Computed values

With PBEsol, we obtain for the HfAuAg (110) surface [P4/mmm] (7.5 Å thick film) a γ_surf of 1.42 J m⁻².
Calculations on a neutral Mo vacancy in Ti5Mo [P-1] (36-atom cell) with PBEsol yield a density of states N(E) averaged over approximately E_F ± 0.4 eV of 1.370 states/eV per atom.
Calculations on a neutral Cd vacancy (site 2 of 8) in Cd₂SSe [R3m] (48 atoms per supercell, pure elements as reference) with PBEsol yield an E_form of 3.68 eV.
With r2SCAN, we obtain for the Ca₄Pt₃Ag (101̄0) surface [R3̄m] (5.7 Å thick film) (remark: doubtful: the cells may differ in a second way, such as a distortion that only some of them made, so their differences needn't come from the stated change) a γ_surf of 0.85 J m⁻².
Calculations on VMoC [P3m1] with r2SCAN+SOC yield a density of states N(E) averaged over approximately E_F ± 0.2 eV of 0.475 states/eV per atom and a mean carrier speed at the Fermi energy of 4.824 10⁵ m/s.
Calculations on Ge at the P position in GaAl₅PAs₅ [Pmm2] (site fraction 1/4) with r2SCAN yield a length of lattice vector a of 4.003 Å, a b of 3.984 Å, a lattice parameter c of 17.00 Å, a mean distance between the dopant and its 4 nearest neighbours of 2.454 Å and a relative change in mean atomic volume of 0.656 %.
With v2-sregTM, we obtain for the Nb₃Au (110) surface [P4/mmm] (9.5 Å thick film) an E_vac − E_F of 4.50 eV.
With r2SCAN+rVV10, we obtain for Ni₄AgPdSn₈ [C2/m] a formation energy from the elements of -0.22 eV/atom.
With PBEsol+DMFT, we obtain for the (110) surface of MnFeAs [F-43m] (9.6 Å film) a largest screened d-shell local moment in the paramagnetic phase of 3.336 Bohr magnetons and a largest instantaneous d-shell magnetic moment of 3.541 Bohr magnetons.
Calculations on TaMnPt₂ [I4/mmm] with PBEsol yield a C12 of 206.2 GPa, a C13 of 185.2 GPa, a C33 of 432.0 GPa, a C44 of 151.7 GPa, a highest spin magnetic moment among all atomic sites of 2.830 Bohr magnetons and a Hill-averaged Poisson ratio of 0.286.
Calculations on a neutral Au vacancy in Mg4AuCu [I422] (48-atom cell) with LDA yield a density of states N(E) averaged over approximately E_F ± 0.4 eV of 0.376 states/eV per atom.
Calculations on W at the Mo position in TiMoC [I4₁md] (site fraction 1/10) with HSE06 (remark: doubtful: it includes the strain energy of another functional's geometry) yield a substitutional energy of 0.13 eV.
Calculations on Nb at the Ti position (site 3 of 3) in TiWCN [P3] (site fraction 1/9) with PBEsol yield a density of states N(E) averaged over approximately E_F ± 0.4 eV of 0.329 states/eV per atom.
With r2SCAN, we obtain for the Cd₃Zn₂S₂Te₃ (112̄0) surface [R3m] (4.3 Å thick film) a calculated band gap of 2.62 eV.
With PBEsol, we obtain for the (010) surface of V9Ir [C2/m] (4.2 Å film) a density of states N(E) averaged over approximately E_F ± 0.2 eV of 1.592 states/eV per atom.
Calculations on Hf at the Bi position in tetragonal zircon BiVO₄ (site fraction 1/6) with MGGAC yield a total magnetization of the cell of 0.994 Bohr magnetons and a highest spin magnetic moment among all atomic sites of 0.432 Bohr magnetons.
Calculations on VHfTaC3 [I4mm] with r2SCAN+D3(BJ) yield a formation energy from the elements of -0.75 eV/atom.
Calculations on a sheet of ZrTi2Te6 [P-31m] (1 layer) with LDA (remark: doubtful: it includes the strain energy of another functional's geometry) yield a formation energy from the elements of -0.66 eV/atom.
With PBEsol, we obtain for the KBr₃ (110) surface [P1̄] (10.9 Å thick film) a calculated band gap of 1.88 eV.
Calculations on the CsNiCl3-type RbCoCl₃ (112̄0) surface (13.8 Å thick film) with r2SCAN yield a γ_surf of 0.15 J m⁻².
With r2SCAN, we obtain for Sn₂GeSi [Ama2] a density of states N(E) averaged over approximately E_F ± 0.2 eV of 0.063 states/eV per atom.
Calculations on a neutral Al vacancy in Y₄AlSe₂ [P2₁/m] (28-atom supercell) with HSE12 yield a density of states N(E) averaged over approximately E_F ± 0.4 eV of 0.516 states/eV per atom.
Calculations on VCr₈ [I4/mmm] with MACE-MPA-0 (machine-learned potential) (remark: without LO-TO splitting) yield a highest-frequency Γ mode without LO–TO splitting of 327 cm-1.
With r2SCAN+SOC, we obtain for a neutral In-on-Sn antisite in In₉Sn₂Bi [P4/mmm] (24 atoms per supercell, pure elements as reference) (remark: doubtful: it includes the strain energy of another functional's geometry) an E_form of -0.28 eV.